Simulation summary

| compound | space group | system | theory | remark | energy relative to the ferromagnetically initialized state [meV per Mn atom] |
|---|---|---|---|---|---|
| MnBPb | P21/m, #11 | spins up-up-down-down | DFT (r2SCAN) | doubtful | 66.39 |
| MgMnF6 (magnesium manganese fluoride) | Fm-3m, #225 | spins up-up-down-down | hybrid DFT (HSE06) | doubtful: the k-mesh, or the interpolation on it, may be too coarse | -2.456 |
| MnTiVSe4 (manganese titanium vanadium selenide) | Cm, #8 | spins 90° spiral | WC | doubtful: the cell may not be fully relaxed | 10.53 |
| MnPdSb4 (manganese palladium antimonide) | P2/m, #10 | spins up-up-down-down | DFT (PBEsol) | doubtful | 11.49 |
| Cu3Au-type Pt3Mn | - | spins up-up-down-down | DFT (r2SCAN) | doubtful | 39.33 |
| Mn2C (manganese carbide) | Pnnm, #58 | spins up-up-down-down | HSE12 | doubtful: it includes the strain energy of another functional's geometry | 379.8 |